As₆CuGaMgSn₃ in P3m1 was studied in r2SCAN+rVV10, where its crystallographic density Dx equals 5.87 g/cm³, its decomposition energy (negative if stable) equals 137 meV per atom, its cohesive energy equals 3.26 eV per atom and its total DOS at the Fermi energy equals 0.22 per eV per atom. Within r2SCAN+U, O₇Ti₂W in C2/m is found to have a crystallographic density Dx of 5.13 g/cm³ and a decomposition energy (negative if stable) of 85 meV per atom. Li₂NiO₃ in C2/m was studied in r2SCAN+U, where its crystallographic density Dx equals 4.24 g/cm³ and its decomposition energy (negative if stable) equals -43 meV per atom. B₇BeLa₂ in Pnma was studied in r2SCAN+rVV10, where its crystallographic density Dx equals 5.07 g/cm³, its decomposition energy (negative if stable) equals 41 meV per atom, its cohesive energy equals 6.18 eV per atom and its total DOS at the Fermi energy equals 0.20 per eV per atom. Ti6Ga2O in Fm-3m was studied in DFT (r2SCAN), where its crystallographic density Dx equals 5.55 g/cm³, its decomposition energy (negative if stable) equals 27 meV per atom and its cohesive energy equals 5.02 eV per atom. Within DFT (r2SCAN), AlCNZr in P3m1 is found to have a crystallographic density Dx of 4.88 g/cm³, a decomposition energy (negative if stable) of 257 meV per atom and a cohesive energy of 6.48 eV per atom. Within DFT (r2SCAN), O₇Si₂Te in Pa-3 is found to have a crystallographic density Dx of 3.70 g/cm³, a decomposition energy (negative if stable) of 53 meV per atom and a cohesive energy of 5.28 eV per atom. GdHf₃O₂₄TaTi₇ in Pm was studied in DFT (r2SCAN), where its crystallographic density Dx equals 6.19 g/cm³, its decomposition energy (negative if stable) equals 49 meV per atom and its cohesive energy equals 7.10 eV per atom.